Computed values

Crystal	Space group	Functional	Remark	B/G	Speed of sound (longitudinal) [km s⁻¹]	Transverse sound velocity [km s⁻¹]	Average sound speed v_avg [km s⁻¹]	θ_Debye [K]	Lower limit of lattice thermal conductivity [W/m·K]
ScMnPd6	P4/mmm	DFT-r2SCAN	metallic, and in good metals electrons carry most of the heat	2.96	4.80	2.32	2.61	313	0.85
SnMnZnO₄	#91	r2SCAN+U	-	2.94	6.13	2.97	3.34	432	1.3
α′-Ga₂S₃	#9	DFT-r2SCAN	-	1.47	4.58	2.74	3.03	323	0.72
Ba2TeSe	R-3m	r2SCAN+rVV10	-	1.73	3.56	2.03	2.26	197	0.37
YMnFeSi2	I-4m2	DFT-r2SCAN	metallic, and in good metals electrons carry most of the heat	1.30	6.36	3.92	4.32	512	1.2
ZnPdLa	#194	DFT-r2SCAN	metallic, and in good metals electrons carry most of the heat	6.66	3.45	1.22	1.39	146	0.41
YCaSi₄	#119	DFT-r2SCAN	metallic, and in good metals electrons carry most of the heat	1.90	6.28	3.50	3.89	427	1.0
PdBa₂F₆	#64	DFT-r2SCAN	-	3.66	4.05	1.81	2.04	231	0.62
Ag₃B₅O₉	#19	DFT-r2SCAN	-	1.71	5.39	3.09	3.43	470	1.4
V₄MgO₁₀	#6	r2SCAN+U	-	1.94	6.40	3.54	3.94	516	1.4
Ba3MnHf2O9	P-3m1	r2SCAN+U	-	1.51	6.36	3.77	4.18	521	1.4
YAg2BiS4	P2/m	DFT-r2SCAN	-	3.91	3.87	1.69	1.91	203	0.52
Pd₆TiTe	#123	DFT-r2SCAN	metallic, and in good metals electrons carry most of the heat	3.43	4.51	2.07	2.33	276	0.76
huntite-type GdAl₃B₄O₁₂	-	DFT-r2SCAN	-	2.27	8.63	4.55	5.08	726	2.3
La2YScBi4	P2/m	r2SCAN+rVV10	metallic, and in good metals electrons carry most of the heat	1.77	3.56	2.02	2.24	209	0.41
RuGaCa₂O₆	#14	DFT-r2SCAN	-	2.06	7.62	4.13	4.61	615	1.8
Sn₂Ir₂Ba	#139	DFT-r2SCAN	metallic, and in good metals electrons carry most of the heat	3.57	3.75	1.69	1.91	199	0.49
C22H30FeO4	P-1	r2SCAN+rVV10	-	1.78	3.73	2.11	2.35	344	1.1
SrMg5Al2	Immm	DFT-r2SCAN	metallic, and in good metals electrons carry most of the heat	1.62	5.72	3.33	3.69	375	0.80
Ti₈ON₃	#12	DFT-r2SCAN	metallic, and in good metals electrons carry most of the heat	2.30	7.79	4.08	4.57	590	1.7
AsF₅	#194	r2SCAN+rVV10	-	2.70	2.64	1.31	1.47	183	0.51
VAsO₂	#12	r2SCAN+U	metallic, and in good metals electrons carry most of the heat	2.28	6.34	3.33	3.73	481	1.4
PtNiS₄	#12	r2SCAN+rVV10	metallic, and in good metals electrons carry most of the heat	1.53	3.83	2.26	2.51	289	0.70
Sc3RhGa3	C2/m	DFT-r2SCAN	metallic, and in good metals electrons carry most of the heat	2.19	5.21	2.78	3.10	348	0.85